Computed values

## Sn5SSe3Te (I4mm)
GGA-PBEsol results
ΔH_f: -0.39 eV per atom

## TlCuO2 (#115)
MACE-MPA-0 (machine-learned potential) results
c44: 25.22 GPa
VRH Poisson's ratio: 0.399

## Cu2Hg2S3Te (#8)
SCAN results
density of states within about 0.2 eV of the Fermi energy: 0.520 states/eV per atom

## Ni2RuSi4 (#166)
HSE results
density of states within about 0.2 eV of the Fermi energy: 0.306 states/eV per atom